[PBE] Li11Mg (#187), Cu atom occupying a Li lattice site (Cu_{Li}) (site 4 of 6), 1 out of 44 (remark: doubtful: it includes the strain energy of another functional's geometry): substitution energy = 0.22 eV
[PBE] BN, C atom occupying a N lattice site (C_{N}) in a sheet, 1 out of 16 (remark: doubtful: it includes the strain energy of another functional's geometry): substitution energy = 4.13 eV
[PBEsol] ordered In0.5Ga0.5Se, Hg atom occupying an In lattice site (Hg_{In}) in a sheet, 1 out of 8: substitution energy = 1.15 eV
[PBE] Cs2SnI6 double perovskite, Ti atom occupying a Sn lattice site (Ti_{Sn}), 1 out of 4: substitution energy = -1.97 eV
[PBE] In2Ga4P5As (#1), Sn atom occupying an In lattice site (Sn_{In}) (next to 1 As and 3 P), 1 out of 4 (remark: doubtful: it includes the strain energy of another functional's geometry): substitution energy = 0.95 eV
[optB88-vdW] MoSSe (#187), Bi atom occupying a Mo lattice site (Bi_{Mo}) (next to 6 S), 1 out of 8 (remark: doubtful: it includes the strain energy of another functional's geometry): substitution energy = 5.31 eV
[LDA] MgZn5S3Te3 (Pm), Ga substituting for Zn (site 2 of 5), 1 in 10 (remark: doubtful: it includes the strain energy of another functional's geometry): substitution energy = 0.94 eV
[PBEsol] Ge2HfN4 (Cc), C substituting for N (site 4 of 4), 1 in 16: substitution energy = 2.52 eV